Simulation summary

LDA gives a neutral vacant Nb site in NbO (space group Pm3̄m) (24-atom cell) a N(E) within ~0.4 eV of EF of 0.393 states/eV per atom. r²SCAN gives a neutral C interstitial in SbAs (space group R3m) (32-atom cell) a N(E) within ~0.4 eV of EF of 0.226 states/eV per atom. GGA-PBEsol gives Ge substituting for Ga (site 4 of 5) in ordered GaAs₀.₄Sb₀.₆ (space group R3m) (6.67% Ge) a N(E) within ~0.4 eV of EF of 0.175 states/eV per atom. GGA-PBEsol predicts that Ta substituting for Mo in MoAs₂ (space group C2/m) (16.7% Ta) has a N(E) within ~0.4 eV of EF of 0.403 states/eV per atom.